Fe$_2$Pt$_6$Ni in Fmmm; MACE-MPA-0 (machine-learned potential); θ$_D$ from elastic constants 302.6 K
GaAl$_5$P$_3$Sb$_3$ in Pmm2; PET-MAD-S 1.6 (machine-learned potential); θ$_D$ from elastic constants 355.9 K